| Crystal | Case | Theory | Remark | Energy of the transition state with respect to the neutral site plus free HF [eV] |
|---|---|---|---|---|
| intact Ge-O bond near the GeO2/Ge interface on the (001) face | 1.4 Å into the amorphous GeO2 from interface 1, total charge 0, reaction: Ge-O + HF → Ge-F + H-O | HSE06 | one path at one site in one model; may include a change elsewhere in the stack; r2SCAN's zero-point terms may not suit the hybrids; not checked against measurements | 0.51 |